Simulation summary

[r²SCAN+rVV10] amorphous SiO2 surface with an OH density of 4.1 nm⁻², reaction O-H* + SiH2I2 → O-SiHI2* + H2 at a full inhibitor layer of (dimethylamino)trimethylsilane (bound by SiMe3(NMe2) + H* → SiC3H9* + C2H7N; 2.8 per nm²), 1.45 nm² supercell (remark: one patch of a glass that a learned potential made; the slab has a lower form): reacting H–H distance in the transition state = 1.07 Å, dTS(Si–O), reacting atoms = 1.79 Å, dTS(O–H), reacting atoms = 1.20 Å, dTS(Si–H), reacting atoms = 1.61 Å
[r²SCAN+rVV10] bare TiN(100), reaction [C6H5N]H* + AlH3(NMe3) → [C6H5N]AlH2(NMe3)* + H2 (AlH3(NMe3) = trihydrido(trimethylamine)aluminium) at a full inhibitor layer of aniline (bound by aniline → C6H6N* + ½ H2; 4.5 per nm²), 1.78 nm² cell: reacting H–H distance in the transition state = 1.03 Å, dTS(Al–N), reacting atoms = 1.94 Å, dTS(N–H), reacting atoms = 1.31 Å, dTS(Al–H), reacting atoms = 1.86 Å